## ordered Hf₀.₅Ti₀.₅O₂ in Pmmm, +1.5% uniaxial strain along [010], other dimensions held
rSCAN results
calculated minimum direct energy gap: 2.248 eV

## 2H-SiC, -2% biaxial strain in the (11-20) plane
HSE06@PBE results
calculated minimum direct energy gap: 4.899 eV
measured: unstrained SiC (cubic, F-43m): smallest direct gap 6.0 eV (300 K)